With DFT-PBE, we obtain for Ac1 N2 Th1(10-14) (space group R-3m, rhombohedral) a surface energy of 0.78 J/m2.
With DFT-r2SCAN, we obtain for Au1 Pb1 Th1(100) (space group F-43m, cubic) a surface energy of 0.89 J/m2.
Calculations on the (103) surface of CsPt2P2 (space group I4/mmm) with DFT-PBE yield a surface energy of 0.10 J/m2.
With DFT-PBE, we obtain for C14 CeOs2(0001) a surface energy of 1.94 J/m2.
Calculations on ordered ZrTa0.5Nb0.5(001) (space group Immm, orthorhombic) with r²SCAN+rVV10 yield a surface energy of 2.16 J/m2.
With r²SCAN+rVV10, we obtain for Au1 La1 Sn1(10-13) (space group P6_3mc, hexagonal) a surface energy of 1.21 J/m2.
With DFT-PBE, we obtain for Ba1 Hg1(110) (space group Pm-3m, cubic) a surface energy of 0.39 J/m2.
With DFT-PBE, we obtain for Ga3 Th2(010) (space group Cmcm, orthorhombic) a surface energy of 1.06 J/m2.
Calculations on the (001) surface of CsHf3Sb2 (space group P4/mmm) with r²SCAN+rVV10 yield a surface energy of 0.41 J/m2.
With DFT-PBE, we obtain for the (0001) surface of CsPa3As4 (space group R-3m) (another cut) a surface energy of 0.61 J/m2.
With DFT-PBE, we obtain for the (100) surface of rock-salt LaSe (space group Fm-3m) a surface energy of 0.46 J/m2.
With r²SCAN+rVV10, we obtain for Ge2 Ir2 Lu1(001) (space group I4/mmm, tetragonal) (another cut) a surface energy of 1.47 J/m2.
Calculations on the (10-10) surface of Li2BaIr3 (space group P6/mmm) with DFT-PBE yield a surface energy of 1.00 J/m2.
Calculations on Th3 Yb2(0001) (space group P-3m1, trigonal) with r²SCAN+rVV10 yield a surface energy of 0.87 J/m2.
With DFT-PBE, we obtain for Heusler Rh2CuSn(111) a surface energy of 1.76 J/m2.
Calculations on Dy2 Ni1 Si2(001) (space group Immm, orthorhombic) with DFT-r2SCAN yield a surface energy of 1.65 J/m2.
Calculations on Ba1 Cd1 Pt1(001) (space group Pnma, orthorhombic) with DFT-PBE yield a surface energy of 0.61 J/m2.
Calculations on Ca1 Pd2 Sb1(110) (space group Fm-3m, cubic) with DFT-r2SCAN yield a surface energy of 0.57 J/m2.
Calculations on Ca6 Ga1 O2 Sb1(110) (space group Fm-3m, cubic) with DFT-r2SCAN yield a surface energy of 0.80 J/m2.
Calculations on the (010) surface of CsSc4Ru2Te (space group Cmcm) with DFT-PBE yield a surface energy of 0.05 J/m2.
With r²SCAN+rVV10, we obtain for Cl4 Cs2 I2 Pd1(100) (space group I4/mmm, tetragonal) a surface energy of 0.24 J/m2.
With DFT-PBE, we obtain for Cs7 Li2 O8 Si2(210) (space group P-1, triclinic) a surface energy of 0.09 J/m2.
With DFT-r2SCAN, we obtain for ThCr2Si2-type BaRu2As2(001) (space group I4/mmm, tetragonal) a surface energy of 0.68 J/m2.
Calculations on the (110) surface of AcGaSi (space group I41md) with DFT-r2SCAN yield a surface energy of 0.94 J/m2.